compound, symmetry, case, theory, remark, density of states within about 0.2 eV of the Fermi energy [states/eV per atom], spin polarization P close to the Fermi level [%]
MgCo2O3, P3m1, at 16 GPa, RPBE, doubtful, 0.662, -7.16